r2SCAN+rVV10 gives C18H15NO5 (Cc) a hull distance of 234 meV per atom, a cohesive energy of 5.18 eV/atom and a calculated density of 1.44 g/cm^3.